First-principles data

According to r2SCAN+rVV10, the (110) surface of TiWNi2 intermetallic [P4/mmm] (t_film = 5.6 Å) (remark: doubtful: it includes the strain energy of another functional's geometry) has a surface energy σ of 2.86 J/m2.
At the LDA level, the (100) surface of HPbOBr [Pnma] (7.3 Å film) shows a surface energy σ of 0.46 J/m2.
At the PBE level, the HfZr2CN2(10-10) surface [P-3m1] (t_film = 11.2 Å) (remark: doubtful: it includes the strain energy of another functional's geometry) shows a surface energy σ of 2.77 J/m2.
According to PBE, the (010) surface of BaSe2 [C2/c] (4.8 Å film) (remark: doubtful: it includes the strain energy of another functional's geometry) has a surface energy σ of 0.46 J/m2.
According to WC, the (11-20) surface of indium aluminum oxide InAlO3 [R3m] (t_film = 8.1 Å) (remark: doubtful: it includes the strain energy of another functional's geometry) has a surface energy σ of 1.51 J/m2.
At the LDA level, the (110) surface of chalcopyrite CuAlS2 [I-42d] (3.7 Å film) (remark: doubtful: it includes the strain energy of another functional's geometry) shows a surface energy σ of 0.63 J/m2.
At the PET-OMAD-S+D3(BJ) (machine-learned potential) level, the (001) surface of W2MoSi6 [C222] (19.8 Å film) shows a surface energy σ of 2.81 J/m2.
At the PBEsol level, the (101) surface of Ni2B [I4/mcm] (4.8 Å film) shows a surface energy σ of 2.62 J/m2.
At the MEAM (force field) level, the C3Si5(11-20) surface [R3m] (t_film = 6.4 Å) shows a surface energy σ of 1.71 J/m2.
According to PBE, the (010) surface of GeSiO4 [Cmmm] (12.3 Å film) has a surface energy σ of 0.90 J/m2.
According to PBE, the (100) surface of titanium platinum silicide TiPtSi2 [Pmn21] (t_film = 4.0 Å) has a surface energy σ of 1.11 J/m2.
According to MACE-MPA-0+D3(BJ) (machine-learned potential), the (11-20) surface of scandium gallium aluminum nitride ScGaAlN3 [P3m1] (t_film = 9.7 Å) has a surface energy σ of 1.79 J/m2.
At the PBEsol level, the (111) surface of IrSi2 [Fm-3m] (13.1 Å film) shows a surface energy σ of 1.25 J/m2.
At the PBE level, the (0001) surface of Cu3Sn intermetallic [P63/mmc] (t_film = 4.3 Å) (remark: doubtful: it includes the strain energy of another functional's geometry) shows a surface energy σ of 1.00 J/m2.
According to WC, the (100) surface of TaNbN2 [Imm2] (7.3 Å film) (remark: doubtful: it includes the strain energy of another functional's geometry) has a surface energy σ of 3.46 J/m2.
At the r2SCAN level, the (11-20) surface of NiCuAl intermetallic [P3m1] (t_film = 4.0 Å) (remark: doubtful: it includes the strain energy of another functional's geometry) shows a surface energy σ of 1.88 J/m2.
According to WC, the (11-20) surface of CSi7 [P3m1] (5.4 Å film) has a surface energy σ of 1.00 J/m2.
At the TPSS level, the (10-10) surface of wurtzite BP [P63mc] (8.3 Å film) (remark: doubtful: it includes the strain energy of another functional's geometry) shows a surface energy σ of 1.42 J/m2.
At the LDA level, the (110) surface of Si2N2O [Cmc21] (9.3 Å film) shows a surface energy σ of 2.11 J/m2.
At the EAM (force field) level, the hcp aluminum(10-10) surface [P63/mmc] (t_film = 9.9 Å) shows a surface energy σ of 0.69 J/m2. When Al (Fm-3m) is measured, the mean surface energy is 0.98 J/m² (solid-vapor surface).
According to PET-OMat-S (machine-learned potential), the (110) surface of Heusler MnRh2Sn [Fm-3m] (4.4 Å film) has a surface energy σ of 1.41 J/m2.
According to WC, the (010) surface of Ta3CN2 [Amm2] (13.5 Å film) (remark: doubtful: it includes the strain energy of another functional's geometry) has a surface energy σ of 3.87 J/m2.
According to PBE, the (10-10) surface of HfN (hafnium nitride) [P63/mmc] (t_film = 8.2 Å) has a surface energy σ of 2.07 J/m2.
At the r2SCAN+D3(BJ) level, the (100) surface of lithium beryllium arsenide LiBeAs [P4/nmm] (t_film = 11.3 Å) (remark: doubtful: it includes the strain energy of another functional's geometry) shows a surface energy σ of 0.85 J/m2.
At the PBE level, the PbSiGe2(11-20) surface [R3m] (t_film = 4.2 Å) shows a surface energy σ of 0.51 J/m2.
According to PBEsol, the (100) surface of CoAl6 [I4/mmm] (5.6 Å film) has a surface energy σ of 1.33 J/m2.
At the PBEsol level, the VSiC2(11-20) surface [R3m] (t_film = 6.2 Å) shows a surface energy σ of 2.31 J/m2.
According to LDA, the α-gallium oxide(0001) surface (t_film = 11.2 Å) (remark: doubtful: it includes the strain energy of another functional's geometry) has a surface energy σ of 1.60 J/m2.
According to SevenNet-0 (machine-learned potential), the rocksalt strontium sulfide(110) surface [Fm-3m] (t_film = 4.2 Å) has a surface energy σ of 0.66 J/m2.
According to SevenNet-0+D3(BJ) (machine-learned potential), the (10-10) surface of Cs2ZrF6 [P-3m1] (5.4 Å film) has a surface energy σ of 0.28 J/m2.
According to SevenNet-0 (machine-learned potential), the δ-tungsten mononitride(11-20) surface [P-6m2] (t_film = 10.0 Å) has a surface energy σ of 1.03 J/m2.
According to EAM (force field), the L12 AuCu3(111) surface [Pm-3m] (t_film = 10.7 Å) has a surface energy σ of 1.32 J/m2.